compound  space group  system  method  remark  result
w-GaN:La with La at 33.3% of cation sites  -  (0001) film, +1% biaxial strain, one Ga32La16N48 SQS, lowest-barrier unconstrained switching path found, 48 f.u.  HSE06 on r2SCAN+rVV10 geometries  not checked against measurements; the path passes a structure below both polar states  polarisation switching barrier 25.2 meV per formula unit
Al2O3 on SiO2 (both amorphous)  -  O atom (bonded to 1 Si at 1.59 Å and 1 Al at 1.71 Å with an angle of 119°; 2.7 Å from the defect's centre; 0.4 Å into the amorphous SiO2 from the interface) at an O vacancy (charge +2; 1.2 Å into the amorphous Al2O3 from the interface) in a stack  HSE06 ΔSCF  atoms' shifts narrowly missed their lab check; one small model of the interface; includes a wider rearrangement of the stack; includes this model's interface dipole  O 1s binding energy shift relative to the average inside the defect-free amorphous Al2O3 0.74 eV
alpha-quartz SiO2  -  complex of H at an interstitial site and Si-site Al, charge -1, spin 1/2, about C1 symmetry, nucleus: O with 2 Si at 1.60 to 1.61 Å, 2.34 Å from the atom with the most spin  HSE06  this charge is never the stable one  N_p↑ − N_p↓ in the atom's PAW sphere 0.017 electrons
RuAl  Pm-3m  nitrogen atoms inserted at random interstitial positions, concentration of 11.8 per 100 host sites  r2SCAN on PBEsol geometries  -  density of states at the Fermi level 0.33 states/(eV atom)
splitting of chemisorbed Mo(C6H6) into a molybdenum adatom and adsorbed C6H6 on Mo(110)  -  -  r2SCAN+rVV10//rev-vdW-DF2  the same calculation in rev-vdW-DF2 missed its lab check  activation energy from the adsorbed reactant 0.43 eV
gaseous tetraethylgermane (GeEt4)  -  C atom (bonded to 3 H and C; one of 4 alike), free gas-phase molecule  PBEsol ΔSCF on r2SCAN+rVV10 geometries  -  C 1s BE (vs. E_vac, one-point calibration to experiment) 290.37 eV; C 1s CLS relative to C coordinated to 4 H in an isolated CH4 molecule -0.47 eV
gas-phase ion-pair formation e⁻ + C6H5F → Ph⁺ + F⁻ + e⁻  -  parent molecule: fluorobenzene  PBE0-D3(BJ)//ωB97X-D3(BJ)  not checked against measurements  thermodynamic threshold (T = 0 K) 10.40 eV
the aqueous cleavage of the Hf-O bond of Hf(OH)3-OHf(OH)3 (a cluster model of HfO2) by HCl  -  3 further explicit waters, etchant at 1 mol/L, its parts already together, a path on which the metal first binds the new group  ωB97M-V/C-PCM//B3LYP-D4  this method missed its lab check; includes the metal's uptake of water; the metal may hold too few waters; forms with a further bridge, which can be much lower, were left out  relative Gibbs energy of the pre-reactive complex (25 °C, separated reactants as zero) -150.7 kJ/mol; first transition-state free energy referenced to the reactants at infinite separation (hafnium–chlorine bond formation, 25 °C) -147.8 kJ/mol; intermediate free energy referenced to the free reactants (bond not yet broken, entering group other than water bonded to the metal, 25 °C) -198.3 kJ/mol; G_rel(TS2) at 25 °C (Hf–O bond rupture, isolated reactants = 0) -136.5 kJ/mol; Gibbs free energy of the product complex relative to the separated reactants at 25 °C -145.7 kJ/mol